Computed values

Q: What does RPBE + harmonic transition-state theory on rescaled rev-vdW-DF2 geometries and vibrations give for near-surface S out-diffusion in C54-TiSi<sub>2</sub>(111) (Si-terminated) (a < b < c convention, 1.5 S nm⁻², emergence from the most stable subsurface site at depth ≤ 2.15 Å to the most stable surface site) (remark: not checked against measurements; the clean surface is partly reconstructed; a host atom moved far off its site; metastable, as a structure with a displaced host atom lies lower; the saddle leads to a state with a displaced host atom)?
A: The log₁₀[k(200 °C)/s⁻¹] is 9.9, the log₁₀[k(300 °C)/s⁻¹] is 10.4 and the log₁₀[k(400 °C)/s⁻¹] is 10.7.

Q: What does rev-vdW-DF2 + harmonic transition-state theory give for inward diffusion of C at the Mo(111) surface (1.9 C atoms/nm², from its most stable site on the surface to that up to 2.15 Å deep) (remark: this method missed its lab check)?
A: The log₁₀[k(200 °C)/s⁻¹] is -11.7, the log₁₀[k(300 °C)/s⁻¹] is -7.4 and the log₁₀[k(400 °C)/s⁻¹] is -4.4.

Q: What does BEEF-vdW + harmonic transition-state theory on rescaled rev-vdW-DF2 geometries and vibrations give for inward hopping of C atoms at the RuAl(110) surface with Al/Ru termination (1.3 C/nm², most stable site at depth ≤ 2.15 Å → most stable site at 2.15–4.3 Å depth) (remark: not checked against measurements)?
A: The log₁₀[k(200 °C)/s⁻¹] is -3.0, the log₁₀[k(300 °C)/s⁻¹] is -0.2 and the log₁₀[k(400 °C)/s⁻¹] is 1.8.

Task: estimate the r2SCAN+rVV10 + harmonic transition-state theory on rescaled rev-vdW-DF2 geometries and vibrations result for diffusion of F toward the bulk at the stepped Rh(211) surface (θ_F = 1.4 atoms/nm², lowest surface minimum → lowest subsurface minimum ≤ 2.15 Å deep) (remark: not checked against measurements; the slab may have a lower magnetic state; the saddle leads to a state with a displaced host atom).
Answer: log₁₀[k(200 °C)/s⁻¹] -33.1, log₁₀[k(300 °C)/s⁻¹] -25.2 and log₁₀[k(400 °C)/s⁻¹] -19.6

Task: estimate the rev-vdW-DF2 + harmonic transition-state theory result for outward hopping of atomic P at the Pd(111) facet (1.7 P atoms/nm², from the lowest-energy site at a depth of 2.15–4.3 Å to the lowest-energy site within 2.15 Å below the surface) (remark: not checked against measurements).
Answer: log₁₀[k(200 °C)/s⁻¹] -11.7, log₁₀[k(300 °C)/s⁻¹] -7.4 and log₁₀[k(400 °C)/s⁻¹] -4.4

Q: What does transition-state theory on r2SCAN+rVV10 give for the reaction Si-O + H2S → Si-SH + H-O of one molecule with one Si-O bond in amorphous HfSiO4 (at one 1.63 Å bond picked for a low transition state, with the attacked Si bonded to 4 O, and the leaving O to 1 Si and 1 Hf at an angle of 121° to the bond) (remark: not checked against measurements; a learned potential made the glass; other bonds change too; may be several orders of magnitude too high; the search is unsure in glasses with a metal; the highest of 2 saddles; includes the molecule's move from another atom, where it may react more easily; rough, as the saddle's unstable mode wasn't resolved; no tunnelling or back reaction)?
A: The intrinsic rate constant at 25 °C with the molecule in place at the bond (log10 of the value in s⁻¹) is -14.8.

Q: What does RPBE + harmonic transition-state theory on rescaled rev-vdW-DF2 geometries and vibrations give for outward hopping of atomic N at the Ru(10-11) facet (N coverage 10.6 nm⁻² (7 per cell), least strongly bound atom, lowest-energy site at depth 2.15–4.3 Å → lowest-energy subsurface site at depth ≤ 2.15 Å, others stay on the surface) (remark: not checked against measurements)?
A: The log₁₀[k(200 °C)/s⁻¹] is 5.8, the log₁₀[k(300 °C)/s⁻¹] is 7.1 and the log₁₀[k(400 °C)/s⁻¹] is 7.9.

Task: estimate the rev-vdW-DF2 + harmonic transition-state theory result for outward diffusion of H at the TiN(100) surface (the weakest-bound atom of a 9.8 H atoms/nm² adlayer (7 per cell), others kept on the surface, from its most stable site 2.15–4.3 Å deep to its most stable site within 2.15 Å below the surface, tunnelling neglected) (remark: not checked against measurements).
Answer: log₁₀[k(200 °C)/s⁻¹] 9.4, log₁₀[k(300 °C)/s⁻¹] 10.1 and log₁₀[k(400 °C)/s⁻¹] 10.6